Compound  Symmetry  Theory  ε′(633 nm)  Imaginary part of the dielectric constant at a wavelength of 633 nm
MoPd5Au4  P4/mmm  DFT (r2SCAN)  -9.8  20
L10 platinum manganese  -  DFT (r2SCAN)  6.3  58